## CaCd₂As₂(0001) (P3̄m1) on a TlErS₂(0001) (R3̄m) substrate
r²SCAN+rVV10 results
work of separation: 0.29 J/m^2
shortest nearest-neighbor distance across the interface: 2.95 Å
interface dipole (ID): 0.33 eV

## Fe₂B(101) (I4/mcm) on a CaCd₂P₂(101̄1) (P3̄m1) substrate
r²SCAN+rVV10 results
remark: this method failed a lab check: work of separation
work of separation: 1.87 J/m^2

## ScPtSb(100) (F4̄3m) on a Sr₃Ti₂O₇(001) (I4/mmm) substrate
r²SCAN+rVV10 results
work of separation: 0.69 J/m^2
shortest nearest-neighbor distance across the interface: 2.05 Å
interface dipole (ID): 1.44 eV

## CuAl(001) (C2/m) on a Cu₂S(101) (P4₃2₁2) substrate
r²SCAN+rVV10 results
remark: this method failed a lab check: work of separation
work of separation: 1.86 J/m^2

## HfMo₂(110) (Fd3̄m) on a TiN(100) (Fm3̄m) substrate
r²SCAN+rVV10 results
work of separation: 3.09 J/m^2
shortest nearest-neighbor distance across the interface: 2.11 Å
work function of HfMo₂ minus that of TiN: 1.25 eV

## Ti₂GaC(0001) (P6₃/mmc) on a Nb₂Se₃(101̄) (P2₁/m) substrate
r²SCAN+rVV10 results
work of separation: 2.72 J/m^2
shortest nearest-neighbor distance across the interface: 2.43 Å
work function of Ti₂GaC minus that of Nb₂Se₃: -0.02 eV

## NaN₃(112̄0) (R3̄m) on a HfS₂(0001) (P3̄m1) substrate
r²SCAN+rVV10 results
work of separation: 0.21 J/m^2
shortest nearest-neighbor distance across the interface: 3.01 Å
interface dipole (ID): 0.02 eV

## bilayer ScHCl
r²SCAN+rVV10 results
work of separation: 0.24 J/m^2
tangential interface stiffness (K_t): 11.8 GPa/nm
z_min(upper-layer nuclei) − z_max(lower-layer nuclei): 3.059 Å

## SmRh(110) (Pm3̄m) on a ZnTe(110) (F4̄3m) substrate
r²SCAN+rVV10 results
remark: this method failed a lab check: work of separation
work of separation: 1.68 J/m^2

## Cr₂AlC(101̄0) (P6₃/mmc) on a SrCN₂(112̄0) (R3̄m) substrate
r²SCAN+rVV10 results
remark: this method failed a lab check: work of separation
work of separation: 0.76 J/m^2

## Os(0001) on MgF2(101) (rutile structure)
r²SCAN+rVV10 results
remark: this method failed a lab check: a work of adhesion's change between two substrates
work of separation: 0.66 J/m^2
work of adhesion (limited to the metal's work of cohesion): 0.66 J/m^2
Young–Dupré contact angle: 145 °

## Fm-3m TaN(100) on P6/mmm YSi2(10-10)
r²SCAN+rVV10 results
work of separation: 1.95 J/m^2
shortest nearest-neighbor distance across the interface: 1.86 Å
work function of TaN minus that of YSi₂: -1.64 eV

## Fm-3m Ni(100) on I41/a BaWO4(001)
r²SCAN+rVV10 results
remark: this method failed a lab check: work of separation
work of separation: 1.05 J/m^2

## SnTe(100) (Fm3̄m) on a BaZrO₃(100) (Pm3̄m) substrate
r²SCAN+rVV10 results
work of separation: 0.62 J/m^2
shortest nearest-neighbor distance across the interface: 2.18 Å
interface dipole (ID): 1.17 eV

## ScN(100) (Fm3̄m) on a LiC(101) (Immm) substrate
r²SCAN+rVV10 results
work of separation: 0.79 J/m^2
shortest nearest-neighbor distance across the interface: 2.05 Å
interface dipole (ID): 0.57 eV

## NbN(101̄2) (P6̄m2) on a LaP(100) (Fm3̄m) substrate
r²SCAN+rVV10 results
remark: this method failed a lab check: work of separation
work of separation: 2.52 J/m^2

## LuRh₂(110) (Fd3̄m) on a Cs₂TeCl₆(110) (Fm3̄m) substrate
r²SCAN+rVV10 results
remark: this method failed a lab check: work of separation
work of separation: 2.39 J/m^2

## F-43m BeTe(110) on P-4m2 Ga2AsP(100) [zincblende (110)], fit 3
r²SCAN+rVV10 results
work of separation: 0.61 J/m^2
distance between the closest film and substrate atoms: 2.17 Å
interfacial dipole step Δ_dip: -0.23 eV

## NbB(010) (Cmcm) on a Mg₃P₂(110) (Ia3̄) substrate
r²SCAN+rVV10 results
remark: this method failed a lab check: work of separation
work of separation: 2.54 J/m^2

## Pm-3m ScRh3(110) on R-3c LaAlO3(10-14)
r²SCAN+rVV10 results
remark: this method failed a lab check: work of separation
work of separation: 2.06 J/m^2

## ZrS₃(001) (P2₁/m) on a Mg₃P₂O₈(011) (P2₁/c) substrate
r²SCAN+rVV10 results
work of separation: 0.22 J/m^2
shortest nearest-neighbor distance across the interface: 2.78 Å
interface dipole (ID): -0.54 eV

## ZrO₂(001) (P4₂/nmc) on a Ba₂ZnSb₂(010) (Ibam) substrate
r²SCAN+rVV10 results
work of separation: 0.82 J/m^2
shortest nearest-neighbor distance across the interface: 2.73 Å
interface dipole (ID): 1.38 eV

## AuZn(110) (Pm3̄m) on a Rh₂P(110) (Fm3̄m) substrate
r²SCAN+rVV10 results
work of separation: 2.71 J/m^2
shortest nearest-neighbor distance across the interface: 2.49 Å
work function of AuZn minus that of Rh₂P: 0.02 eV

## Ag₂BaSnSe₄(010) (I222) on an Ag₅SbS₄(110) (Cmc2₁) substrate
r²SCAN+rVV10 results
work of separation: 0.88 J/m^2
shortest nearest-neighbor distance across the interface: 2.64 Å
interface dipole (ID): -0.25 eV